Simulation summary

According to HSE06 on r²SCAN geometries, an O atom (bonded to 1 In and 2 Ga; 3.86 Å from the defect) at interstitial H (charge -1; as a hydroxyl; nearest metals Ga at 2.4 Å, In at 2.5 Å, Zn at 2.7 Å, In at 2.9 Å and In at 3.0 Å) in amorphous InGaZnO4 of low density (4.75 g/cm³) (remark: such values missed their lab check; a learned potential made the glass; metals trap two of the electrons, and in HSE06 such forms are almost never as stable as charge +1; the sign means little, as η is near 1) has an electric quadrupole coupling constant C_Q of the O-17 nucleus of 5.46 MHz.

According to HSE06-D3(BJ)//r²SCAN+rVV10, the etch step (*O)3Si(CH3) + HF(g) → (*O)3SiF + CH4(g) (HF replacing CH3) on (101) surface of α-cristobalite SiO2 with a single-silanol density of 4.9 nm⁻² (lateral cell size: 1.63 nm²) has a computed thin-slab bandgap (before the etch step, surface states included) of 7.56 eV, a HOMO level of the slab before the etch step (E_vac = 0) of -8.83 eV, a position of the slab's lowest empty level prior to reaction, with the vacuum level set to zero of -1.27 eV, a computed band gap of the thin slab at the transition state, including surface states of 7.54 eV, a computed Eg (thin slab with surface states, after the step, any gaseous product desorbed) of 7.67 eV and a position of the slab's highest occupied electronic level after the step and loss of any gaseous product (vacuum level set to zero) of -9.10 eV.